Computed values

A neutral vacant In site (Va_{In}) (site 2 of 3) in monoclinic AsGa5In3P7 (No. 8) (supercell size: 32 atoms) was studied in r2SCAN, where its mean outward shift of the defect site's first shell of neighbours equals -0.129 Å and its largest shift of a host atom equals 0.370 Å.
Within r2SCAN, a neutral vacant Mg site (Va_{Mg}) in tetragonal InMgRh4Zn2 (No. 123) (supercell size: 32 atoms) is found to have a mean outward shift of the defect site's first shell of neighbours of -0.103 Å and a largest shift of a host atom of 0.103 Å.
Within r2SCAN+D3(BJ), a neutral S antisite on the Se site (S_{Se}) (site 2 of 8) in trigonal S2Se8Sn4Ti (No. 156) (supercell size: 60 atoms) is found to have a mean outward shift of the defect site's first shell of neighbours of -0.026 Å.
Within r2SCAN, a neutral Cu antisite on the Sc site (Cu_{Sc}) in tetragonal Cu4P2Sc (No. 136) (supercell size: 28 atoms) is found to have a mean outward shift of the defect site's first shell of neighbours of 0.017 Å and a largest shift of a host atom of 0.129 Å.